DFT results

Within transition-state theory on r²SCAN+rVV10, the reaction C2H5S2* + H* → ethanedithiol at a full inhibitor layer of 1,2-ethanedithiol (bound by ethanedithiol + OH* → C2H5S2* + H2O; 3.3 per nm²) on amorphous HfO2 surface bearing 6.7 OH groups per nm² (1.19 nm² cell) (remark: this method missed its lab check on layers' densities and losses; one patch of a glass that a learned potential made) is found to have a log10 of the rate constant of desorption of the gaseous product in s⁻¹ (250 °C) of 6.7. The reaction [C2H3O2]* + Mo(PhEt)2 → [C2H3O2]Mo(PhEt)* + PhEt (Mo(PhEt)2 = bis(ethylbenzene)molybdenum) at a full inhibitor layer of acetic acid (bound by AcOH → C2H3O2* + ½ H2; 5.6 per nm²) on clean TiN(100) (1.78 nm² cell, gas at 10 Pa) was studied in transition-state theory on optB88-vdW//r²SCAN+rVV10 (remark: not checked against measurements; with estimated vibrations), where its log10 of the rate constant of desorption of the gaseous product in s⁻¹ (250 °C) equals 12.3. Within transition-state theory on optB88-vdW//r²SCAN+rVV10, the reaction [C4H10O2Si]H* + Ru(EtCp)2 → [C4H10O2Si]Ru(EtCp)* + EtCpH (Ru(EtCp)2 = bis(ethylcyclopentadienyl)ruthenium) at a full inhibitor layer of butyltrihydroxysilane (bound by Si(nBu)(OH)3 + H* → SiC4H11O2* + H2O; 2.8 per nm²), less one molecule per cell, on amorphous SiO2 surface bearing 4.1 OH groups per nm² (1.45 nm² cell, gas at 10 Pa) (remark: not checked against measurements; one patch of a glass that a learned potential made; the separated products may be too high; the slab has a lower form; with estimated vibrations) is found to have a log10 of the rate constant of desorption of the gaseous product in s⁻¹ (250 °C) of 4.3. Within transition-state theory on r²SCAN+rVV10, the reaction C5H7N2* + H2O → IMe + OH* at a full inhibitor layer of 1,3-dimethylimidazol-2-ylidene (bound by IMe → C5H7N2* + ½ H2; 3.4 per nm²) on bare Cu(111) (1.48 nm² cell, gas at 10 Pa) (remark: this method missed its lab check on layers' densities and losses) is found to have a log10 of the rate constant of desorption of the gaseous product in s⁻¹ (250 °C) of 8.4 and a log10 of the reaction probability per collision (250 °C) of -6.9.